First-principles data

When an O atom (bonded to 1 In, 1 Ga and 1 Zn; 3.21 Å from the defect) at an O vacancy holding one H (charge -1; as H on metal; the missing O was bonded to 1 In and 2 Ga; nearest metals Ga at 1.6 Å, Ga at 1.8 Å, In at 2.3 Å, Zn at 3.2 Å and Zn at 3.2 Å) in reduced-density amorphous InGaZnO<sub>4</sub> (ρ = 4.75 g cm⁻³) is calculated with LAK on r2SCAN geometries (remark: such values missed their lab check; a learned potential made the glass; metals trap two of the electrons, and in HSE06 such forms are almost never as stable as charge +1), the ¹⁷O quadrupolar coupling constant C_Q is 4.92 MHz.